With r2SCAN, we obtain for an O atom (bonded to 1 Ga and 2 Zn at 1.81 to 1.95 Å) in amorphous Ga-Zn oxide (Ga:Zn = 2:1) (defect-free, quenched sample 5) (remark: such values missed their lab check; a learned potential made the glass) a quadrupole coupling C_Q of ¹⁷O of 4.51 MHz and a field-gradient asymmetry η of 0.42.
Calculations on N2H4* dissociation to NH2NH* and H* on Rh(111) with 1.9 preadsorbed methylcyclopentadienyl groups per nm² (1.57 nm² cell) with rev-vdW-DF2 (remark: this method missed its lab check on clean surfaces' barriers; the clean surface's cell may differ in width) yield an energy of the transition state less that on the clean surface, both relative to the gas of 0.30 eV.
Calculations on SiH4(ads) → SiH3(ads) + H(ads) over Cp-precovered (1.9 per nm²) Co/Si-terminated CoSi(100) (1.56 nm² cell) with harmonic transition-state theory on RPBE//rev-vdW-DF2 yield a log10 of the forward rate constant in s⁻¹ (200 °C) of 11.7, a log10 of the forward rate constant in s⁻¹ (300 °C) of 12.0, a log10 of the forward rate constant in s⁻¹ (400 °C) of 12.2, a log10 of the backward rate constant in s⁻¹ (300 °C, per site at unit coverages) of 10.5 and a log10 of the reaction probability per collision from the gas (300 °C, if the layer doesn't block it) of 0.0.
Calculations on Co_5 on α-cristobalite SiO2(101) with 4.9 Cl/nm² with r²SCAN+rVV10 (remark: this method missed its lab check; reactions weren't searched for, so a lower one may exist) yield an energy of a form that breaks surface bonds, relative to the lowest intact form of -4.49 eV.
Calculations on the Ti_Al–F_Al pair (with F off-center) in Al (space group #225) (108-site supercell, 2.12 Å apart, on lattice sites 2.82 Å apart, sharing 2 host neighbours, F beside 2 Al) with RPBE on rescaled r²SCAN geometries (remark: the same calculation in r2SCAN missed its lab check on indium's pairs in Cu and Ag; may include binding to the vacancy beside F; the interaction reaches far, so further shells and periodic images may matter) yield a binding energy (positive if they attract) of -0.154 eV.
With r²SCAN+rVV10, we obtain for a 5-atom Mg cluster on bare GaAs(110) (unreacted with the surface) (remark: this method missed its lab check; the flat form isn't level) an energy of the heaped or upright form less the flat-lying form of 1.47 eV.
With HSE06-D3//r²SCAN+rVV10, we obtain for aniline adsorbed on bare amorphous Al2O3 (coverage 0.90 per nm², intact) (remark: not checked against measurements; one small patch, and a learned potential made the glass) an adsorption energy (negative if bound) of -1.87 eV.
Calculations on a La atom occupying a Zr lattice site in zircon (ZrSiO4) (charge 0, spin 1/2, about C1 symmetry, nucleus: Zr with 8 O at 2.05 to 2.31 Å, 2.11 Å from the atom with the most spin) with DD-PBE0 on HSE06 geometries (remark: the defect's images may have set the spin's place; the isotropic part lacks core polarization) yield an axial ⁹¹Zr hyperfine coupling b (A∥ = a + 2b) of 0.47 MHz.
Calculations on a Ga atom (neighbours O at 1.91, 1.93, 2.05, 2.07 and 2.13 Å; H at 1.62 Å; nearest metal In at 2.97 Å; 1.62 Å from the defect) at an O vacancy with one H 3.5 Å away (charge -1; as H on metal; the missing O was bonded to 3 In and 1 Ga; the metals nearest to the vacant site are In at 1.6 Å, In at 1.8 Å, In at 2.2 Å, Zn at 3.5 Å and Ga at 3.6 Å) in amorphous InGaZnO4 (a-InGaZnO4) with r2SCAN (remark: not checked against measurements; a learned potential made the glass; metals trap two of the electrons, and in HSE06 such forms are almost never as stable as charge +1; without the cell's charged background, about 0.2 eV higher per unit of positive charge; with the core hole its sign may differ) yield an initial-state Ga 1s binding-energy shift (relative to its element's mean in the defect-free film) of -0.18 eV and an initial-state Ga 1s binding-energy shift (relative to the same atom without the defect) of 0.09 eV.
Calculations on Hf on Zr's site next to Si on Zr's site in monoclinic ZrO2 (space group P21/c) (charge -1, spin 1/2, about C1 symmetry, nucleus: O with 1 Si at 1.66 Å, 1 Hf at 2.12 Å and 1 Zr at 2.22 Å, 1.66 Å from the atom with the most spin) with r²SCAN on HSE06 geometries yield a quadrupole coupling eQVzz/h of ¹⁷O of -3.13 MHz and a net spin on the atom (in its Voronoi cell) of 0.052 electrons.
With rev-vdW-DF2//r²SCAN+rVV10, we obtain for the reaction O-H* + GeBr4 → O-GeBr3* + HBr (first ligand exchange) on hydroxylated monoclinic HfO2(-111) surface bearing 2.3 terminal OH and 2.3 bridging OH per nm² (1.31 nm² cell) (remark: not checked against measurements; other bonds change too) an adsorption energy before reaction (negative if bound) of -0.98 eV, a reaction energy (from the separated reactants to the separated products) of -0.20 eV, a reaction energy (from the separated reactants to the adsorbed products, before desorption) of -0.64 eV and a desorption energy of the gaseous product of 0.44 eV.
Calculations on Mg on Al's site next to a vacancy of Al in wurtzite AlN (space group P63mc) (charge 0, spin 1, about Cs symmetry, nucleus: N with 3 Al at 1.89 to 1.90 Å, with the most spin) with HSE06 (remark: the ground state is unsure; may be spin-contaminated) yield an isotropic ¹⁴N hyperfine coupling a of 13.0 MHz, an axial ¹⁴N hyperfine coupling b (A∥ = a + 2b) of 19.0 MHz, a quadrupole coupling eQVzz/h of ¹⁴N of 5.75 MHz, a field-gradient asymmetry η of 0.01, a net spin on the atom (in its Voronoi cell) of 0.856 electrons and a net s spin on the atom (in its PAW sphere) of 0.020 electrons.
Calculations on a La atom occupying a Rh lattice site in RhSi (space group #62) with RPBE on r²SCAN geometries (remark: not checked against measurements) yield a solution energy (against bulk La and bulk Rh) of 3.20 eV.
With harmonic transition-state theory on rev-vdW-DF2, we obtain for the reaction Mo(N(CH3)2)4* → Mo(CH3NCH2)(N(CH3)2)3* + H* on Mo(110) precovered with 9.1 NH per nm² (1.75 nm² cell) (remark: this method missed its lab check on clean surfaces' barriers; the layer has a lower arrangement that the search missed; the layer rearranges into a higher form than its reference, and a lower one may exist; may be too fast, as any rise to the separated fragments isn't counted) a log10 of the reaction probability per collision from the gas (300 °C, if the layer doesn't block it) of -3.1.
Calculations on gaseous ZrF3(NMe2) (name: (dimethylamido)trifluorozirconium) with binary-encounter-Bethe (BEB) theory on G0W0 levels//ωB97X-D3(BJ) (remark: not checked against measurements) yield an electron-impact ionization rate coefficient (Maxwellian electrons, kT = 2 eV) of 2.2e-16 m³/s, an electron-impact ionization rate coefficient (Maxwellian electrons, kT = 3 eV) of 1.9e-15 m³/s, an electron-impact ionization rate coefficient (Maxwellian electrons, kT = 5 eV) of 1.4e-14 m³/s and an electron-impact ionization rate coefficient (Maxwellian electrons, kT = 10 eV) of 8.7e-14 m³/s.
Calculations on HfO2:Sr (Pca2₁, 6.25% cation-site substitution, 3.12% of O sites vacant for charge balance) ((001) film at 0% biaxial strain, one quasi-random Hf30Sr2O62 cell, uniform polarization reversal with oxygen crossing the cation planes, through Pbcm) with r²SCAN+rVV10 yield a volume per cation site (at the transition state) of 33.11 Å³ and a calculated band gap (at the transition state) of 3.95 eV.
With HSE06-D3(BJ)//r²SCAN+rVV10 with a ωB97M-V cluster correction, we obtain for the etch step (*Si)SiBr3 + Br(g) → *Si• + SiBr4(g) (Br• breaking the last Si-Si back bond; once the site has reacted with 2 HBr) on Si(111):H with one H per top Si (1.15 nm² cell) (remark: not checked against measurements; without the halogen atom's spin-orbit coupling) an adsorption energy before reaction (negative if bound) of -0.20 eV.
With r²SCAN+rVV10, we obtain for a surface Ge atom (bonded to 3 Ge, and to C of the adsorbate; 0.6 Å below the adsorbate-free surface's top heavy atom) beside intact adsorbed pyrrole on bare Ge(100), with buckled dimers (p(2×2)) (coverage 0.78 per nm²) a shortest bond length Ge-Ge of 2.47 Å, a longest bond length Ge-Ge of 2.59 Å and a bond length Ge-C (to the adsorbate) of 2.33 Å.
With collision-limit rate theory on ωB97M-V//ωB97X-D3(BJ), we obtain for the gas-phase ligand exchange ScH2Br + BH3 → ScH3 + BH2Br (remark: not checked against measurements; no saddle was found, and the real rate may be far lower; the pair may be trapped as a complex) a log10 of an upper bound on the reaction probability per collision (100 °C, high-pressure limit) of -19.8, a log10 of an upper bound on the reaction probability per collision (200 °C, high-pressure limit) of -15.7, a log10 of an upper bound on the reaction probability per collision (300 °C, high-pressure limit) of -13.0 and a log10 of an upper bound on the reaction probability per collision (400 °C, high-pressure limit) of -11.1.
With HSE06-D3(BJ) on r²SCAN+rVV10 geometries, we obtain for a bilayer of GaSe-type Ga2SeTe (Se-Ga-Ga-Te from the bottom) on ZrSe2 sliding from AbC AbbA to AbC BccB stacking (sites lettered from the bottom, anions in capitals, strained to a common lattice) (remark: not checked against measurements) a change in the electrostatic potential step (vacuum above minus below) of -13.2 mV and a switchable 2D polarization (half the magnitude of the change in the vertical dipole per area) of 0.058 pC/m.
With HSE06, we obtain for a defect pair of a Si atom occupying a Hf lattice site and an interstitial H atom in ordered Hf0.5Zr0.5O2 (space group #7) (polar orthorhombic phase, Hf and Zr in alternate (001) planes, charge 0, spin 1/2, about C1 symmetry, nucleus: O with 1 Si at 1.64 Å, 1 Hf at 2.21 Å and 1 Zr at 2.22 Å, 1.64 Å from the atom with the most spin) (remark: this charge is never the stable one) an isotropic ¹⁷O hyperfine coupling a of -57.2 MHz, an axial ¹⁷O hyperfine coupling b (A∥ = a + 2b) of -12.4 MHz, a net spin on the atom (in its Voronoi cell) of 0.072 electrons, a net s spin on the atom (in its PAW sphere) of 0.007 electrons and a net p spin on the atom (in its PAW sphere) of 0.056 electrons.
Calculations on the band of the C-C stretch of CH bonded to two C and Ru (the lower in wavenumber of 2 such; one mode per cell) at the reacting site after the step RuCp2 → Ru(C5H5)* + C5H5* on clean W(110) surface (1.1 nm² cell) with rev-vdW-DF2 (remark: not checked against measurements; the product may have lower forms) yield an infrared intensity (per cell, field normal to the surface) of 1.9 km/mol.
With ωB97M-V//ωB97X-D3(BJ), we obtain for ion-pair production in the gas phase (e + Cr(CO)4(PH3) → CO⁺ + Cr(CO)3(PH3)⁻ + e) (remark: not checked against measurements) a thermochemical threshold energy at 0 K of 14.72 eV.
With optB88-vdW//rev-vdW-DF2, we obtain for cyclo[CCHCHCHCH] adsorbed on Al-terminated γ-TiAl(110) precovered with 15.3 Al per nm² (1.37 nm² cell) (remark: the same calculation in rev-vdW-DF2 missed its lab check on clean surfaces) a formation energy (against CH4(g) and H2(g)) of 5.20 eV and a change in adsorption energy from the clean surface (positive if weaker) of -0.60 eV.